Computed values

Formula  Theory  Interface energy [J m⁻²]
CaGe/Ga2AsSb(110) contact  DFT (r2SCAN)  -0.21
lead/N-terminated diamond(111) contact  DFT (r2SCAN)  3.20
chromium/c-BN(001) contact  DFT (r2SCAN)  4.35
MoAl5/gallium nitride (0001) contact  DFT (r2SCAN)  -0.37
chromium monoboride/AlGaN2(000-1) contact  DFT (r2SCAN)  2.92
tantalum monoboride/6H-SiC(000-1) contact  DFT (r2SCAN)  2.80
Mg2La/InAlAs2(001) contact  DFT (r2SCAN)  -1.21
Pd5In3/gallium arsenide (001) contact  DFT (r2SCAN)  0.82
PdIn/4H-SiC(0001) contact  DFT (r2SCAN)  1.64
Lu on Cd2SeTe(001)  DFT (r2SCAN)  -2.14
Ca5Si3 on AlGaAs2(001)  DFT (r2SCAN)  -0.99
cobalt disilicide/silicon(110) contact, with interfacial Zr  DFT (r2SCAN)  0.67
CaSn3 on ZnO(000-1)  DFT (r2SCAN)  -1.20
hafnium monosilicide/indium phosphide (110) contact  DFT (r2SCAN)  0.80
dimolybdenum boride/β-Ga2O3(100) contact  DFT (r2SCAN)  2.17
ScIr/4H-SiC(0001) contact  DFT (r2SCAN)  1.73